First-principles data

formula, symmetry, method, net moment [μB/atom]
rhombohedral As₄S₃, R3m, r2SCAN+rVV10, 0.00
Ga7AlSb4As4, Pm, r2SCAN+rVV10, 0.00
hexagonal CaBeSi, P6₃/mmc, DFT-r2SCAN, 0.00
monoclinic Li₂Ga₃AlAs₂Te₄, Cm, DFT-r2SCAN, 0.00